{"compound": "gallium and vanadium co-doped ZrO2, monoclinic P21/c polymorph, 9.38% and 9.38% of cation sites respectively", "system": "relaxed lattice parameters and positions (zero stress), one Zr26Ga3V3O64 SQS, no configurational averaging", "method": "HSE06 on r2SCAN+rVV10 geometries", "remark": "not checked against measurements; the polar phase is strongly distorted", "HOMO offset relative to the polar orthorhombic Pca2_1 phase, with levels aligned at the anions [eV]": 0.10, "conduction band minimum relative to that of the polar Pca21 phase (aligned at the anions) [eV]": 0.27}
{"compound": "ferroelectric orthorhombic hafnia", "system": "nitrogen–scandium complex (NO–ScHf), charge +3, spin 1/2, on the O site with 3 Hf at a mean 2.10 Å, about C1 symmetry, nucleus: O with 1 N at 1.34 Å, 1 Sc at 2.14 Å and 2 Hf at 2.36 to 2.81 Å, 1.34 Å from the atom with the most spin", "method": "hybrid DFT (HSE06)", "remark": "the electron may be partly the host's own", "atomic p spin population ρp (PAW sphere) [electrons]": 0.151}
{"compound": "alpha-aluminum oxide", "system": "chromium at the aluminum position (CrAl), charge -2, spin 5/2, about C3 symmetry, nucleus: O with 4 Al at 1.84 to 1.99 Å, 3.14 Å from the atom with the most spin, mean of 3 alike", "method": "hybrid DFT (HSE06)", "¹⁷O Fermi contact term [MHz]": -1.21, "uniaxial hyperfine constant b of the oxygen-17 nucleus (A∥ = a + 2b) [MHz]": -0.43, "oxygen-17 quadrupole coupling constant (QCC) [MHz]": 2.22, "nuclear quadrupole coupling asymmetry η": 0.41, "∫(ρ↑ − ρ↓) dV over the atom's Voronoi cell [electrons]": 0.013, "local s-channel spin population (PAW-sphere projection) [electrons]": 0.001}
{"compound": "HF-mediated Si–N bond cleavage in the Si(OH)3-NH2 cluster model of SiN_x in water", "system": "6 extra explicit H2O, [etchant] = 1 M, associative pathway", "method": "ωB97M-V/SMD//B3LYP-D4", "remark": "this method missed its lab check", "electronic energy of the reactant complex relative to the isolated reactants [kJ/mol]": -88.6, "electronic energy of the first transition state (Si-F bond formation) relative to the separated reactants [kJ/mol]": -64.5, "electronic energy of the adduct intermediate relative to the separated reactants [kJ/mol]": -126.8, "electronic energy ΔEel of the second TS (H transfer with rupture of the Si–N bond) referenced to the infinitely separated reactants [kJ/mol]": -99.7, "Eel(product complex) − Eel(separated reactants) [kJ/mol]": -131.9}
{"compound": "gas-phase dissociation RhCp(vtms)(CO)⁺ → Rh(vtms)(CO) + Cp⁺", "system": "vtms: vinyltrimethylsilane", "method": "ωB97M-V//ωB97X-D3(BJ)", "remark": "not checked against measurements", "0 K dissociation energy [eV]": 5.00}
{"compound": "niobium disilicide (NbSi2)", "space_group": "P6_222, #180", "system": "neutral niobium vacancy (VNb)", "method": "optB86b-vdW on r2SCAN geometries", "remark": "not checked against measurements", "defect formation energy with the Nb chemical potential set to bulk Nb [eV]": 3.65}
{"compound": "silicon-rich hydrogenated amorphous silicon nitride (SiN:H) with 13% H (modelled as Si52N56H16)", "system": "reaction Si-Si + NH3 → Si-NH2 + H-Si of one molecule with one Si-Si bond, at one 2.37 Å bond picked for a low product, with the attacked Si bonded to 3 N and 1 Si, and the leaving Si to 3 N and 1 Si at angles of 98°, 98° and 117° to the bond", "method": "r2SCAN on r2SCAN+rVV10 geometries", "remark": "the same calculation in r2SCAN+rVV10 missed its lab check on reaction energies; the glass is a bond-switching model", "reaction energy relative to the gas-phase molecule and the pristine glass (negative = exothermic) [eV]": -2.20}
{"compound": "4H-silicon carbide", "system": "phosphorus–sulfur complex (PSi–SC), 4H polytype, charge +1, Cs symmetry, local vibrational mode: the 3rd highest of 3, mostly of atoms other than the defect's P, in a phonon gap", "method": "HSE06 at r2SCAN's lattice", "remark": "its lab check passed, but had no case like this", "vibrational frequency in the harmonic approximation [cm-1]": 692}
{"compound": "otherwise unpassivated AlAs(110) surface", "system": "reaction Al(CH3)2* → AlCH3* + CH3* (decomposition of an adsorbed fragment; the group's CH3 moves to a surface Al atom that is bonded to its site, and its Al atom bonds to a surface As atom that is two bonds from its site) at two bonded surface atoms (Al-CH3 and As-Al(CH3)2), slab model with a 1.36 nm² lateral cell", "method": "ωB97M-V//r2SCAN+rVV10", "remark": "not checked against measurements; the surface rearranged as it relaxed", "energy of the products relative to the reactants [eV]": 0.12, "ΔE to the best-site product found [eV]": 0.01}
{"compound": "titanium disilicide (TiSi2)", "space_group": "Fddd, #70", "system": "Sb solute, rich limits from the elemental reference phases or the onset of spontaneous vacancy formation, neglecting secondary compound phases", "method": "optB86b-vdW on r2SCAN geometries", "remark": "not checked against measurements", "equilibrium activation energy for diffusion by the interstitial mechanism, relative to its most stable site (Ti-rich limit) [eV]": 5.02, "equilibrium activation energy for diffusion by the interstitial mechanism, relative to its most stable site (Si-rich limit) [eV]": 4.19}
{"compound": "H-Ge(111) surface with each top Ge atom singly terminated", "system": "etch step (*Ge)2GeCl2 + HCl(g) → (*Ge)GeCl3 + *GeH (HCl breaking the Ge-Ge back bond; once the site has reacted with 1 HCl), simulation box with 1.25 nm² in-plane area", "method": "rev-vdW-DF2//r2SCAN+rVV10", "remark": "r2SCAN+rVV10 missed its lab check on barriers", "Ea (from the adsorbed state) [eV]": 1.60, "relative TS energy (separated reactants = 0) [eV]": 1.34, "reverse barrier [eV]": 1.35}
{"compound": "SiCl2N(CH3)2* decomposition to N(CH3)2* and SiCl2* over the Si-terminated (210) facet of HfSi (lattice parameters ordered b < c < a)", "method": "rev-vdW-DF2", "remark": "not checked against measurements", "ΔEr (each adsorbed species calculated separately) [eV]": 0.38}
{"compound": "adsorbed Ta monomer at a type-B step (triangular microfacet) on Os(0001)", "method": "transition-state theory on r2SCAN+rVV10", "remark": "this method missed its lab check on barriers", "per-path rate constant for adatom hopping on the terrace at 25 °C [s⁻¹]": 37, "per-path rate constant for adatom hopping on the terrace at 100 °C [s⁻¹]": 5500, "per-path rate constant for adatom hopping on the terrace at 250 °C [s⁻¹]": 1.6e+06, "per-path rate constant for adatom hopping on the terrace at 400 °C [s⁻¹]": 3.8e+07}
{"compound": "hydroxylated hexagonal La2O3(0001), with 10.0 OH per nm²", "system": "reaction O-H* + AlEt3 → O-AlEt2* + C2H6 (first ligand exchange), 1.20 nm² cell", "method": "ωB97M-V//r2SCAN+rVV10", "remark": "r2SCAN+rVV10 missed its lab check on barriers", "Ea from the adsorbed state [eV]": 0.65, "saddle-point energy relative to the separated reactants [eV]": -1.81, "reverse activation energy from the adsorbed products [eV]": 1.96}
{"compound": "(110) surface of molybdenum, initially bare, with 3.6 nitrogen atoms added per square nanometer", "system": "recoil ejection of Mo from the surface, Mo launched straight out along the surface normal, E_recoil = 11.49 eV, 10×Mo-Mo + 1×Mo-N bonds, 1.08 Å under the highest atom, A = 0.84 nm², T = 0 K, one run", "method": "r2SCAN molecular dynamics", "kinetic energy of Mo along the surface normal at t = 10.65 fs [eV]": 10.25, "kinetic energy of Mo along the surface normal at t = 22.99 fs [eV]": 8.60, "kinetic energy of Mo along the surface normal at t = 36.33 fs [eV]": 7.44, "kinetic energy of Mo along the surface normal at t = 48.32 fs [eV]": 6.30, "kinetic energy of Mo along the surface normal at t = 64.24 fs [eV]": 4.87, "kinetic energy of Mo along the surface normal at t = 81.08 fs [eV]": 3.50}
{"compound": "fluorinated wurtzite-phase ZnO(10-10) carrying 11.9 F/nm²", "system": "surface Zn atom (bonded to 2 O and 2 F, and to O of the adsorbate; 2.6 Å below the adsorbate-free surface's top heavy atom) beside intact adsorbed acetic acid, adsorbed at a surface density of 0.75 × 10¹⁴ per cm²", "method": "PBEsol ΔSCF on r2SCAN+rVV10 geometries", "remark": "its lab check passed, but had no case like this; the surface is metastable, as it has a lower form; its calibration, in a metal, may not carry over", "BE(Zn 2p3/2) relative to E_vac of the surface prior to adsorption (single-line experimental calibration) [eV]": 1028.10}
{"compound": "OH-terminated α-cristobalite SiO2(101) with 4.9 single Si-OH groups per nm²", "system": "band of the Zn-C stretch of CH2 bonded to C and Zn (mixed with the bend of OH bonded to Hf and Si; one mode per cell) at the reacting site after the step Hf-O-H* + ZnEt2 → Hf-O-ZnEt* + C2H6 (earlier: HfCl4 binds at O-H and loses Cl as HCl, then H2O replaces the grafted group's Cl with OH, releasing HCl (three times)), computational cell 1.6 nm² in area", "method": "DFT (PBEsol)", "remark": "not checked against measurements; another conformer than in r2SCAN+rVV10; the product may have lower forms; less sure, as it couples to atoms that were held; rough, from few k-points", "IR intensity per cell summed over both in-plane directions [km/mol]": 32}
{"compound": "BN", "space_group": "F-43m", "system": "Mg on B's site, charge 0, spin 1/2, about C3v symmetry, nucleus: N with 3 B at 1.53 Å and 1 Mg at 1.87 Å, with the most spin", "method": "hybrid DFT (HSE06)", "isotropic part of the nitrogen-14 hyperfine tensor [MHz]": 21.4, "¹⁴N anisotropic hyperfine constant b (A∥ = a + 2b) [MHz]": 24.8, "¹⁴N NQCC [MHz]": 1.11, "nuclear quadrupole coupling asymmetry η": 0.00, "∫(ρ↑ − ρ↓) dV over the atom's Voronoi cell [electrons]": 0.434, "local s-channel spin population (PAW-sphere projection) [electrons]": 0.014}
{"compound": "NiSi2", "space_group": "Fm-3m", "system": "randomly placed Cl atoms on Si sites, 12.1 per 100 lattice sites, or 18% of the Si sites", "method": "DFT (PBEsol)", "remark": "the lattice partly rebuilt itself on relaxing; a cell changed shape, which a film might not allow", "theoretical density [g/cm³]": 4.52, "volumetric strain with respect to the ideal crystal with an equal number of sites (error bar of at least 0.5 percentage points) [%]": 10.2}
{"compound": "C", "space_group": "Fd-3m", "system": "Ge on C's site next to Mg on C's site, charge -1, spin 1/2, about Cs symmetry, nucleus: Ge with 4 C at 1.86 to 2.01 Å and 1 Mg at 2.25 Å, part of the defect, 2.01 Å from the atom with the most spin", "method": "r2SCAN on HSE06 geometries", "germanium-73 quadrupole coupling constant (QCC) [MHz]": -36.5, "∫(ρ↑ − ρ↓) dV over the atom's Voronoi cell [electrons]": 0.012}
{"compound": "Ge-Ge bond cleavage in Ge(OH)F2-GeH3 (a cluster model of germanium) by HF2⁻ in aqueous solution", "system": "3 extra explicit H2O, [etchant] = 1 M, associative pathway", "method": "PBE0-D3(BJ)/SMD//B3LYP-D4", "remark": "this method missed its lab check; no saddle was found, so a constrained structure stands in for it", "activation free energy from the separated reactants to the first transition state (Ge–F bond formation) at 25 °C [kJ/mol]": 27.4}
{"compound": "a-InGaZnO4 (low density, 5.53 g/cc)", "system": "Zn atom (bonded to 4 O; 3.36 Å from the defect) at an O vacancy holding one H (charge -1; as H on metal; the missing O was bonded to 1 Ga and 2 Zn; nearest metals Zn at 1.2 Å, Zn at 1.8 Å, Ga at 1.9 Å, Zn at 3.3 Å and Ga at 3.8 Å)", "method": "LAK on r2SCAN geometries", "remark": "such values missed their lab check; a learned potential made the glass; it may ionize in a larger cell; metals trap two of the electrons, and in HSE06 such forms are almost never as stable as charge +1; the sign means little, as η is near 1", "electric quadrupole interaction constant C_Q(⁶⁷Zn) [MHz]": -16.9}
{"compound": "amorphous ternary oxide containing gallium and zinc in a mole ratio of 1 to 5", "system": "O atom (bonded to 4 Zn; 3.08 Å from the defect) at an O vacancy (charge 0; the missing O was bonded to 4 Zn; nearest metals Zn at 1.5 Å, Zn at 1.7 Å, Zn at 2.4 Å, Zn at 2.9 Å and Zn at 3.0 Å)", "method": "DFT (r2SCAN)", "remark": "such values missed their lab check; a learned potential made the glass; includes a lasting rearrangement of the glass", "NQCC C_Q for ¹⁷O [MHz]": -2.12, "asymmetry parameter of the nuclear quadrupole interaction": 0.73}
{"compound": "gas-phase adduct of Ru(CH2CHCH2)2 with NH3 preceding oxidative addition to form RuH(CH2CHCH2)2(NH2)", "system": "multiplicity = 1", "method": "ωB97X-D3(BJ)", "ΔS(298 K, 1 bar) relative to separated reactants [J/(mol K)]": -144.6, "net Hirshfeld charge on the first reactant moiety [e]": -0.21}
{"compound": "interstitial Cl in amorphous In-Ga oxide (In:Ga = 1:1)", "system": "mean over sites", "method": "HSE06 + transition-state theory with r2SCAN prefactors", "remark": "a learned potential made the glass; not checked against measurements; a lower hop is often missed; one hop doesn't show how mobile it is", "log10(rate/s⁻¹) of the lowest-barrier Cl hop to a new site, q = -1, T = 100 °C": -5.5, "log10(rate/s⁻¹) of the lowest-barrier Cl hop to a new site, q = -1, T = 250 °C": -0.1, "log10(rate/s⁻¹) of the lowest-barrier Cl hop to a new site, q = -1, T = 400 °C": 2.8}
{"compound": "Rh(CH2CHCH2)3* dissociation to Rh(CH2CHCH2)2(CH2CHCH)* + H* on CO/Rh(111) with 7.6 CO species/nm²", "system": "slab area 1.57 × 10⁻¹⁴ cm² per cell", "method": "harmonic transition-state theory on RPBE//rev-vdW-DF2", "remark": "an adsorbed state may be short-lived; may be too fast, as any rise to the separated fragments isn't counted; the reactant is unbound in this method, so this means little", "log10 of the rate constant of the forward reaction in s⁻¹ at 200 °C": 6.2, "log10 of the rate constant of the forward reaction in s⁻¹ at 300 °C": 7.5, "log10 of the rate constant of the forward reaction in s⁻¹ at 400 °C": 8.3}
{"compound": "zirconium diboride (ZrB2)", "space_group": "P6/mmm, #191", "system": "Cr_i diffusion", "method": "DFT (r2SCAN)", "Bader atomic charge of chromium in the transition-state configuration [e]": 0.12, "Cr magnetic moment at the saddle point [μ_B]": 0.59, "V_rel (saddle point) [Å3]": 18.7, "closest Cr-B contact in the saddle-point configuration [Å]": 1.90, "closest Cr-Zr contact in the saddle-point configuration [Å]": 1.96}
{"compound": "a-SiO2/a-InGaZnO4 stack", "system": "Zn atom (bonded to 4 O at 1.92 to 2.08 Å; 4.5 Å from the defect's centre; 1.4 Å into the amorphous SiO2 from the interface) at an O vacancy with added N (charge +5; 2.1 Å into the amorphous InGaZnO4 from the interface) in a stack", "method": "PBEsol ΔSCF on HSE06 geometries", "remark": "atoms' shifts narrowly missed their lab check; one small model of the interface; includes a wider rearrangement of the stack; an unsure alignment; atoms move off their sites; the passivant doesn't stay bonded at the defect", "XPS binding-energy shift of Zn 2p from the same atom's defect-free value [eV]": 1.71, "initial-state contribution to the Zn 2p core-level shift relative to the same atom without the defect [eV]": 1.62, "final-state contribution to the Zn 2p core-level shift relative to the same atom without the defect [eV]": 0.09}
{"compound": "Hf0.5Zr0.5O2/SiO2 on Si(001)", "system": "O atom (bonded to 1 H at 0.97 Å, 1 Si at 1.70 Å and 1 Zr at 2.22 Å; bonded to the added H; 2.3 Å into the amorphous SiO2 from the SiO2/Hf0.5Zr0.5O2 interface nearest the channel's lower face) at interstitial H (charge +1; 2.8 Å into the amorphous SiO2 from the SiO2/Hf0.5Zr0.5O2 interface nearest the channel's lower face) in a stack", "method": "r2SCAN ΔSCF on HSE06 geometries", "remark": "atoms' shifts narrowly missed their lab check; one small model of the interface", "XPS binding-energy shift of O 1s from the same atom's defect-free value [eV]": 2.94}
{"compound": "oxygen interstitial near the heterointerface of an amorphous Al2O3 film on amorphous In3GaZn2O8", "system": "2.9 Å from interface 2 inside amorphous Al2O3, coordinated by 2 Al + 1 In in the +2 charge state and by 2 Al + 1 Zn in the -2 state", "method": "TASK", "remark": "one site in one model; a metastable level in HSE06; the defect moves or rebonds away from this site; its depth differs with its charge; the same calculation in HSE06 missed its lab check", "(0/-1) charge transition level above the a-In3GaZn2O8 VBM [eV]": 0.91}
{"compound": "non-crystalline Ga2O3", "system": "one Ar atom, single-cell bottleneck, center-to-nearest-atom distance 1.81 Å in the pristine glass, closest approach 2.50 Å between Ar and O", "method": "transition-state theory on r2SCAN+rVV10", "remark": "not checked against measurements; a learned potential made the glass; bonds of the glass change; what the saddle joins is unconfirmed; a lower path may be missing; the top is approximate, as no saddle converged; uncertain by an order of magnitude or more; a real film may be far more permeable", "base-10 logarithm of the gas permeability of that cell in mol/(m·s·Pa) at 25 °C in the dilute limit": -99.9, "base-10 logarithm of the gas permeability of that cell in mol/(m·s·Pa) at 200 °C in the dilute limit": -68.2, "base-10 logarithm of the gas permeability of that cell in mol/(m·s·Pa) at 400 °C in the dilute limit": -52.1}
{"compound": "additional Cl atom in a-Mo2C", "system": "not ZPE-corrected, mean across cells", "method": "DFT (r2SCAN)", "remark": "not checked against measurements; a site's energy may be too low, if the glass itself settled; a most stable site has a host atom moved to another place, and a lower one may have been missed; the glass itself settled at a site, which makes this unsure; a learned potential made the glass", "dissolution energy per atom from gaseous Cl2 at the most stable site [eV]": 0.80}